{"compound": "m-HfO₂(001) between two Ti₃AlC(001) contacts", "system": "Ti atom (bonded to 2 C at 2.02 Å, 1 F at 2.14 Å and 2 Al at 2.77 to 2.88 Å; bonded to the added F; 2.1 Å into the electrode from the electrode's other outer plane) at interstitial F (4.1 Å into the electrode from the electrode's outer plane) in a stack", "method": "LAK ΔSCF on r2SCAN geometries", "remark": "atoms' shifts narrowly missed their lab check; one small model of the interface; the stack's own moments are left out", "Ti 2p3/2 XPS peak position in binding energy (E_F = 0, calibrated to one measured peak) [eV]": 454.19, "Ti 2p core-level shift relative to the mean binding energy inside the defect-free electrode [eV]": 0.07}
{"compound": "metal-insulator-metal stack (amorphous Al₂O₃, TiN(001) electrodes)", "system": "Ti atom (bonded to 5 N at 2.02 to 2.21 Å; 2.2 Å from the defect's centre; in the electrode's outer plane) at an O vacancy (2.2 Å into the amorphous Al2O3 from the electrode's outer plane) in a stack", "method": "LAK ΔSCF on r2SCAN geometries", "remark": "atoms' shifts narrowly missed their lab check; one small model of the interface; the stack has a lower, rebuilt form", "Ti 2p3/2 XPS peak position in binding energy (E_F = 0, calibrated to one measured peak) [eV]": 455.09, "Ti 2p core-level shift relative to the mean binding energy inside the defect-free electrode [eV]": 0.04}
{"compound": "orthorhombic-phase Hf₀.₅Zr₀.₅O₂ with TiN(111) top and bottom electrodes and 5.6 O atoms added per nm²", "system": "Ti atom (bonded to 3 N at 2.01 to 2.09 Å, 2 O at 2.11 to 2.36 Å and 1 F at 2.56 Å; bonded to the added F; in the electrode's outer plane that the polarization points towards) at interstitial F (2.4 Å into the orthorhombic Hf0.5Zr0.5O2 from the electrode's outer plane that the polarization points towards) in a stack", "method": "r2SCAN ΔSCF", "remark": "atoms' shifts narrowly missed their lab check; one small model of the interface; the oxide has a head-to-head domain wall", "Ti 2p3/2 XPS peak position in binding energy (E_F = 0, calibrated to one measured peak) [eV]": 454.87, "Ti 2p core-level shift relative to the mean binding energy inside the defect-free electrode [eV]": -0.28}
{"compound": "pristine (110) facet of rutile-type TiO₂", "system": "surface Ti atom (bonded to 5 O, and to O of the adsorbate; 1.3 Å below the adsorbate-free surface's top heavy atom; one of 2 alike) beside reacted acetic acid (split into C2H3O2 (on Ti) and H (on O)), coverage 0.87 × 10¹⁴ cm⁻²", "method": "HSE06 ΔSCF on r2SCAN+rVV10 geometries", "remark": "its calibration, in a metal, may not carry over; other products may be lower; less sure, as electrons probably drifted into a level that the hole pulls down; less sure for a transition metal in a compound", "Ti 2p3/2 BE (vs. E_vac of the adsorbate-free surface, one-point calibration to experiment) [eV]": 464.32}
{"compound": "bare W(110)", "system": "Ti atom (in ClTi; bonded to Cl, and to 4 W of the surface) of the adsorbed product of the step TiCl2* → TiCl* + Cl* (earlier: TiCl4 dissociates at its bond to Cl, then the fragment gives Cl to the face), coverage 0.88 per nm²", "method": "RPBE ΔSCF on r2SCAN+rVV10 geometries", "remark": "its lab check passed, but had no case like this; its calibration, in a metal, may not carry over; the product may have lower forms; less sure for a transition metal in a compound", "Ti 2p3/2 core-level binding energy (CLBE, Fermi-level reference, aligned to one measured peak) [eV]": 453.87}
{"compound": "clean (001) face of TiSi₂ in the C54 structure", "system": "surface Ti atom (bonded to 8 Si, and to F of the adsorbate; 0.2 Å above the adsorbate-free surface's top heavy atom; one of 2 alike) beside reacted SF4 (split into S (on Si and Ti), 3 × F (on Ti) and F (on Si and Ti)), coverage 0.64 × 10¹⁴ cm⁻²", "method": "RPBE ΔSCF on r2SCAN+rVV10 geometries", "remark": "its lab check passed, but had no case like this; the thin slab distorts; the surface is metastable, as it has a lower form; its calibration, in a metal, may not carry over; other products may be lower", "Ti 2p3/2 core-level binding energy (CLBE, Fermi-level reference, aligned to one measured peak) [eV]": 454.46}